a-SiO2 slab with 4.1 surface OH per nm², reaction [C4H12NSi]* + Ru(dmbd)(CO)3 → [C4H12NSi]Ru(dmbd)(CO)2* + CO (Ru(dmbd)(CO)3 = tricarbonyl(2,3-dimethylbutadiene)ruthenium) at a full inhibitor layer of bis(dimethylamino)dimethylsilane (bound by SiMe2(NMe2)2 + H* → SiC4H12N* + C2H7N; 2.1 per nm²), 1.45 nm² of surface per supercell; rev-vdW-DF2//r²SCAN+rVV10 (remark: not checked against measurements; an unconfirmed saddle; one patch of a glass that a learned potential made; the slab has a lower form); ETS − E(separated reactants): 1.11 eV; activation barrier from the adsorbed state: 1.79 eV